Computed values

According to GGA-PBEsol, intermetallic ZrMnPt₂ (Pmmm) (-0.5% biaxial strain in the (001) plane) (remark: not the ground state) has a density of states within about 0.4 eV of the Fermi energy of 0.851 states/eV per atom, a maximum site-projected spin moment of 2.631 μB, an elastic strain energy of 0.587 meV/atom and a mean in-plane normal stress in the tension-positive convention of -1.191 GPa.
According to HSE, Au₄B₄TeSSe₆ (P1) (on the lattice of Ag4B4TeSSe6) has a calculated energy band gap of 1.7 eV.
At the mBEEF level, CdRhCo2C (P4/mmm) shows a density of states within about 0.2 eV of the Fermi energy of 0.658 states/eV per atom, a DOS spin polarization near EF of -30.51 % and a maximum site-projected spin moment of 1.355 μB.
At the r²SCAN level, intermetallic Cu₂AuSn (Cmmm) (on the lattice of Cu2InSn) (remark: doubtful) shows a Fermi velocity averaged over the Fermi surface of 8.788 10⁵ m/s.
According to PET-OMat-S (machine-learned potential), WMoCo8Al2 (P3m1) has a volume per atom of 12 Å^3/atom.
According to HSE, CrSBr (Pmmn) (on the lattice of CrSCl) has a calculated energy band gap of 1.4 eV. When unstrained CrSBr (Pmmn) is measured, the band gap is 1.5 eV (single crystal, direct, approximate value).
According to r²SCAN, In₄Al₃N₄Sb₃ (R3m) has a volume per atom of 20 Å^3/atom.
At the rev-vdW-DF2 level, Na2La2AsCl5 (I4/mmm) shows a volume per atom of 32 Å^3/atom.
At the MACE-MPA-0 (machine-learned potential) level, GaAl2C (P63/mmc) (remark: without LO-TO splitting) shows a highest-frequency Γ mode without LO–TO splitting of 492 1/cm.
At the HSE level, Pb₂ScBiO₆ (lead scandium bismuth oxide) (Fm3̄m) (on the lattice of Ba2ScBiO6) shows an electron band mass of 0.41 mₑ.
At the HISS level, intermetallic CrOs₃ (Pmmn) shows a compression modulus of 437 GPa.
According to MS-PBEl, Ta₂WB₆ (tantalum tungsten boride) (R3̄m) (+2% uniaxial strain along [11-20], other dimensions held) has a density of states within about 0.2 eV of the Fermi energy of 0.363 states/eV per atom, an elastic strain energy of 6.496 meV/atom and a uniaxial stress (tension positive) of 11.52 GPa.
At the GGA-PBEsol level, SnPd₂SbBi₂ (Cm) shows a lowest optical phonon frequency at Γ (imaginary shown as negative) of 51.96 1/cm.
At the vdW-DF2 level, Mo2V2S3Te5 (P3m1) shows a magnetization M of 0.2 μB/atom.
At the GGA-PBEsol level, TiPtSi (titanium platinum silicide) (P6₃mc) shows a compression modulus of 177 GPa.
According to r²SCAN, MgHf₂N (magnesium hafnium nitride) (C2/m) has a density of states within about 0.2 eV of the Fermi energy of 0.505 states/eV per atom and a Fermi velocity averaged over the Fermi surface of 3.971 10⁵ m/s.
According to r²SCAN+rVV10, intermetallic Mn₃Au₅ (Cmmm) (at 6 GPa) has a volume per atom of 16 Å^3/atom.
According to HSEsol, Li₉NSe₃ (Pm3̄m) (on the lattice of Li9NS3) has a calculated energy band gap of 3.1 eV.
At the HSE level, L12 Pd3Sn (Pm-3m) (-2% biaxial strain in the (001) plane) shows a calculated energy band gap of 0.0 eV.
At the TASK level, MgSc₂SiN₄ (I4̄2m) shows a calculated energy band gap of 3.5 eV.
According to GGA-PBEsol, WV₂O₆ (tungsten vanadium oxide) (C2) (remark: not the ground state) has a magnetization M of 0.4 μB/atom.
According to HSE, Y3ScGa2Se6 (Cm) (+0.8% biaxial strain in the (100) plane) has a volume per atom of 25 Å^3/atom.
According to mBJ, CdZn₂O₃ (cadmium zinc oxide) (P3m1) has a calculated energy band gap of 1.1 eV.
At the rSCAN level, Ga₂Al₃P₅ (gallium aluminum phosphide) (Cm) (+0.75% uniaxial strain along [100]) shows a volume per atom of 21 Å^3/atom.
At the GGA-PBEsol level, InGa2AlP2N2 (P2) shows a density of states within about 0.2 eV of the Fermi energy of 0.084 states/eV per atom.
According to r²SCAN, Ge₅SSe₃Te (I4mm) has an electron band mass of 0.21 mₑ.
According to SCAN+rVV10, Mg8SSe7 (P3m1) (-1.5% biaxial strain in the (0001) plane) has an orientationally averaged effective hole mass (harmonic average) of 0.807 mₑ.
According to r²SCAN+D3(BJ), FeNb₂S₆ (iron niobium sulfide) (Cm) (+1.6% uniaxial strain along [010], other dimensions held) (remark: doubtful) has an electron band mass of 0.53 mₑ.
At the r²SCAN level, Mg3Nb2Se8 (C2/m) shows a volume per atom of 26 Å^3/atom.
At the r²SCAN level, Pb₂Zn₄SSe₅ (Cm) shows an electron band mass of 0.90 mₑ.
According to r²SCAN, La₂Ga₄Si₄ON (P4/mmm) has an E_form of -0.5 eV atom⁻¹.
According to GGA-PBEsol, intermetallic MnPt₂Al (Cmmm) (+1% biaxial strain in the (010) plane) (remark: not the ground state; doubtful) has a MAE (positive for easy axis) of -0.109 meV/atom and a Ku of -1.217 MJ/m³.